Task: estimate the rev-vdW-DF2 result for O3/Ir(111) precovered with hfac at a density of 1.9 nm⁻² (1.61 nm² cell, hfac: hexafluoroacetylacetonate) (remark: the layer rearranges into a higher form than its reference, and a lower one may exist; an adsorbed state may be short-lived; it may split as it lands).
Answer: nearest-neighbour O_ads–Ir_surf distance 1.98 angstrom and length of the longest O-O bond within the adsorbed species 1.45 angstrom